{"compound": "reaction BiF2(g) + e⁻ → BiF⁺(g) + F(g) + 2e⁻", "method": "r²SCAN-D4//ωB97X-D3(BJ)", "remark": "not checked against measurements", "minimum energy thermochemically required for the reaction at 0 K [eV]": 12.33}
{"compound": "dissociative ionization of gaseous LuO by electron impact to give Lu + O⁺ + 2 e⁻", "method": "ωB97M-V//ωB97X-D3(BJ)", "remark": "not checked against measurements; includes a large, rough spin-orbit shift; an atom's spin-orbit lowering may be too small", "minimum energy thermochemically required for the reaction at 0 K [eV]": 20.29}
{"compound": "gas-phase dissociative ionization e⁻ + Ru(CO)4(SMe2) → Ru(CO)4 + Me2S⁺ + 2 e⁻", "method": "PBE0-D3(BJ)//ωB97X-D3(BJ)", "remark": "not checked against measurements", "minimum energy thermochemically required for the reaction at 0 K [eV]": 9.58}
{"compound": "the gas-phase dissociative ionization e⁻ + Fe(CO)4(NCMe) → Fe(CO)3(NCMe) + CO⁺ + 2 e⁻", "system": "NCMe: acetonitrile", "method": "PBE0-D3(BJ)//ωB97X-D3(BJ)", "remark": "not checked against measurements; the double hybrid and the other functionals disagree", "minimum energy thermochemically required for the reaction at 0 K [eV]": 15.11}
{"compound": "gas-phase dissociative ionization e⁻ + PH2Me → PH2 + CH3⁺ + 2 e⁻", "method": "CCSD(T)//ωB97X-D3(BJ)", "remark": "not checked against measurements", "minimum energy thermochemically required for the reaction at 0 K [eV]": 12.79}
{"compound": "the gas-phase dissociative electron attachment e⁻ + TeH(OMe) → TeH⁻ + OCH3", "method": "PBE0-D3(BJ)//ωB97X-D3(BJ)", "remark": "not checked against measurements", "minimum energy thermochemically required for the reaction at 0 K [eV]": -0.13}
{"compound": "dissociative attachment process e + WO2S → S⁻ + WO2 in the gas phase", "method": "ωB97M-V//ωB97X-D3(BJ)", "remark": "not checked against measurements; spin-contaminated", "minimum energy thermochemically required for the reaction at 0 K [eV]": 2.18}
{"compound": "the gas-phase ion-pair formation e⁻ + GeHFCl → GeFCl⁺ + H⁻ + e⁻", "method": "ωB97M-V//ωB97X-D3(BJ)", "remark": "not checked against measurements", "minimum energy thermochemically required for the reaction at 0 K [eV]": 11.05}
{"compound": "the gas-phase dissociative ionization e⁻ + TeMe(SiH3) → Te(SiH3) + CH3⁺ + 2 e⁻", "method": "B2GP-PLYP-D3(BJ)//ωB97X-D3(BJ)", "remark": "not checked against measurements", "minimum energy thermochemically required for the reaction at 0 K [eV]": 11.91}
{"compound": "gas-phase reaction e + PtOF → PtF + O⁺ + 2e", "method": "CCSD(T)//ωB97X-D3(BJ)", "remark": "not checked against measurements; a ground state's spin is unsure", "minimum energy thermochemically required for the reaction at 0 K [eV]": 17.85}
{"compound": "the gas-phase dissociative electron attachment e⁻ + RuOBr3 → RuOBr2⁻ + Br", "method": "CCSD(T)//ωB97X-D3(BJ)", "remark": "not checked against measurements; some of this molecule's thresholds have a large triples correction", "minimum energy thermochemically required for the reaction at 0 K [eV]": -1.19}
{"compound": "dissociative attachment process e + RuBr4 → Br⁻ + RuBr3 in the gas phase", "method": "B2GP-PLYP-D3(BJ)//ωB97X-D3(BJ)", "remark": "not checked against measurements", "minimum energy thermochemically required for the reaction at 0 K [eV]": -0.80}
{"compound": "gas-phase dissociative electron attachment e⁻ + GeMe2(iPr) → GeMe(iPr) + CH3⁻", "method": "B2GP-PLYP-D3(BJ)//ωB97X-D3(BJ)", "remark": "not checked against measurements", "minimum energy thermochemically required for the reaction at 0 K [eV]": 2.14}
{"compound": "gas-phase dissociative ionization e⁻ + SiMe3(iPr) → SiMe2(iPr)⁺ + CH3 + 2 e⁻", "method": "r²SCAN-D4//ωB97X-D3(BJ)", "remark": "not checked against measurements", "minimum energy thermochemically required for the reaction at 0 K [eV]": 9.79}
{"compound": "the gas-phase dissociative ionization e⁻ + WCl4(OH) → WCl3(OH) + Cl⁺ + 2 e⁻", "method": "ωB97M-V//ωB97X-D3(BJ)", "remark": "not checked against measurements", "minimum energy thermochemically required for the reaction at 0 K [eV]": 16.07}
{"compound": "gas-phase dissociative ionization e⁻ + Zn(NHMe) → Zn⁺ + NHMe + 2 e⁻", "method": "CCSD(T)//ωB97X-D3(BJ)", "remark": "not checked against measurements", "minimum energy thermochemically required for the reaction at 0 K [eV]": 10.11}
{"compound": "electron-attachment-induced fragmentation of vapor-phase ClCO into CCl⁻ and neutral O", "method": "B2GP-PLYP-D3(BJ)//ωB97X-D3(BJ)", "remark": "not checked against measurements", "minimum energy thermochemically required for the reaction at 0 K [eV]": 6.04}
{"compound": "dissociative attachment process e + WSCl3 → Cl⁻ + WSCl2 in the gas phase", "method": "CCSD(T)//ωB97X-D3(BJ)", "remark": "not checked against measurements; some of this molecule's thresholds have a large triples correction; a ground state's spin is unsure", "minimum energy thermochemically required for the reaction at 0 K [eV]": 0.24}
{"compound": "gas-phase dissociative ionization e⁻ + Nb(NtBu)Cl3 → NbCl3⁺ + NtBu + 2 e⁻", "method": "ωB97M-V//ωB97X-D3(BJ)", "remark": "not checked against measurements", "minimum energy thermochemically required for the reaction at 0 K [eV]": 13.56}
{"compound": "gas-phase dissociative ionization e⁻ + IrCp(CO)(PH3) → IrCp(CO) + PH3⁺ + 2 e⁻", "method": "B2GP-PLYP-D3(BJ)//ωB97X-D3(BJ)", "remark": "not checked against measurements; a ground state's spin is unsure", "minimum energy thermochemically required for the reaction at 0 K [eV]": 12.52}
{"compound": "dipolar dissociation (DD) channel e⁻ + SnF(NH2)2 → F⁻ + [Sn(NH2)2]⁺ + e⁻ (gas phase)", "method": "ωB97M-V//ωB97X-D3(BJ)", "remark": "not checked against measurements", "minimum energy thermochemically required for the reaction at 0 K [eV]": 8.29}
{"compound": "gas-phase dissociative electron attachment e⁻ + SiMe3(NH2) → SiMe2(NH2)⁻ + CH3", "method": "ωB97M-V//ωB97X-D3(BJ)", "remark": "not checked against measurements", "minimum energy thermochemically required for the reaction at 0 K [eV]": 3.14}
{"compound": "gas-phase dissociative ionization e⁻ + AlMe(iBu) → AlMe + iBu⁺ (rearranged) + 2 e⁻", "method": "CCSD(T)//ωB97X-D3(BJ)", "remark": "not checked against measurements", "minimum energy thermochemically required for the reaction at 0 K [eV]": 8.25}
{"compound": "gas-phase ion-pair formation e⁻ + TaPhF4 → TaPhF3⁺ + F⁻ + e⁻", "method": "r²SCAN-D4//ωB97X-D3(BJ)", "remark": "not checked against measurements", "minimum energy thermochemically required for the reaction at 0 K [eV]": 9.34}
{"compound": "reaction SnH2(OH)2(g) + e⁻ → SnH(OH)2⁺(g) + H(g) + 2e⁻", "method": "PBE0-D3(BJ)//ωB97X-D3(BJ)", "remark": "not checked against measurements", "minimum energy thermochemically required for the reaction at 0 K [eV]": 10.61}
{"compound": "gas-phase ion-pair formation e⁻ + Ir(MeCp)2 → Ir(MeCp)⁺ + MeCp⁻ + e⁻", "method": "ωB97M-V//ωB97X-D3(BJ)", "remark": "not checked against measurements", "minimum energy thermochemically required for the reaction at 0 K [eV]": 9.22}
{"compound": "gas-phase dissociative electron attachment e⁻ + Au(CNMe) → Au + CNMe⁻ (as loosely held pieces)", "system": "CNMe: methyl isocyanide", "method": "r²SCAN-D4//ωB97X-D3(BJ)", "remark": "not checked against measurements", "minimum energy thermochemically required for the reaction at 0 K [eV]": 1.45}
{"compound": "reaction LaCl3(OH2)(g) + e⁻ → LaCl2(OH2)⁺(g) + Cl(g) + 2e⁻", "method": "B2GP-PLYP-D3(BJ)//ωB97X-D3(BJ)", "remark": "not checked against measurements", "minimum energy thermochemically required for the reaction at 0 K [eV]": 10.83}
{"compound": "the gas-phase dissociative electron attachment e⁻ + ZnEt2(thf) → ZnEt(thf)⁻ (as loosely held pieces) + C2H5", "system": "thf: tetrahydrofuran", "method": "B2GP-PLYP-D3(BJ)//ωB97X-D3(BJ)", "remark": "not checked against measurements", "minimum energy thermochemically required for the reaction at 0 K [eV]": 2.11}
{"compound": "gas-phase dissociative electron attachment e⁻ + HfCl(NMe2) → HfCl⁻ + NMe2", "method": "r²SCAN-D4//ωB97X-D3(BJ)", "remark": "not checked against measurements; the spin-orbit correction may lower a closed shell slightly too much", "minimum energy thermochemically required for the reaction at 0 K [eV]": 3.47}
{"compound": "dissociative (e,2e) ionization of gas-phase BH(OH)2 to OH⁺ and neutral BH(OH)", "method": "ωB97M-V//ωB97X-D3(BJ)", "remark": "not checked against measurements", "minimum energy thermochemically required for the reaction at 0 K [eV]": 19.38}
{"compound": "gas-phase dissociative ionization e⁻ + PhCF3 → C7H4F3⁺ (SMILES FC(F)(F)c1[c]cccc1) + H + 2 e⁻", "system": "parent molecule: trifluoromethylbenzene", "method": "ωB97M-V//ωB97X-D3(BJ)", "minimum energy thermochemically required for the reaction at 0 K [eV]": 13.53}